DFT results

Q: What does PET-OMAD-S (machine-learned potential) give for IrB2 in Pmmn?
A: The V/N is 9.3 Å3/atom.